{"compound": "WNbSe4", "space_group": "P-6m2", "method": "LDA", "electronic density of states near the Fermi level (within about 0.2 eV) [states/eV per atom]": 0.483}
{"compound": "cubic Sc3GaC", "space_group": "Pm-3m", "method": "WC", "remark": "doubtful", "electronic density of states near the Fermi level (within about 0.2 eV) [states/eV per atom]": 0.171}